We ran PBE+D3(BJ) on HfZr3SSe7 [P3m1] (remark: doubtful: the gap is so narrow that the bands may be crossed or inverted) and found that its computed energy band gap is 0.14 eV.
We ran B3LYP on tetragonal Ca2 O6 Sn1 Ti1 [P4/mmm, no. 123] (at 12 GPa) and found that its computed energy band gap is 3.90 eV.
We ran DFT (PBE) on hexagonal Sb2 Ta1 W1 [P$\bar{6}$m2, no. 187] and found that its computed energy band gap is 0.00 eV.
When MgZnO2 [Cm] (at 2 GPa) is calculated with HSE06@PBE, the computed energy band gap is 3.78 eV. In the lab, Mg0.5Zn0.5O (alloy) shows a band gap of 4.5 eV (film, metastable solid solution).
We ran DFT (PBE) on orthorhombic Ba2 O6 Pb1 Ti1 [Amm2, no. 38] and found that its computed energy band gap is 0.84 eV.
We ran DFT (PBEsol) on rhombohedral Ru7 Ti3 W3 [R3m, no. 160] (+1.2% biaxial strain in the (0001) plane) and found that its computed energy band gap is 0.00 eV.
We ran hybrid DFT (HSE06) on cubic K2SnCl6 [Fm-3m] (+2.25% biaxial strain in the (001) plane) and found that its computed energy band gap is 3.76 eV.
When B1 magnesium sulphide is calculated with HSEsol, the computed energy band gap is 3.78 eV.